Simulation summary

With DD-PBE0 on HSE06 geometries, we obtain for F on the O site paired with an interstitial H atom in monoclinic O2Zr (charge +1, spin 1/2, on the O site with 3 Zr at a mean 2.09 Å, about C1 symmetry, nucleus: Zr with 7 O at 2.08 to 2.25 Å, 3.25 Å from the atom with the most spin) (remark: hardly checked against measurements for such a metal; this charge is never the stable one; much of the isotropic part may be the PAW potential's error; the isotropic part is numerically unsure by about 3 MHz; the orbital term is left out, and may be large; the isotropic part lacks core polarization) an isotropic hyperfine parameter a for zirconium-91 of 21.8 MHz.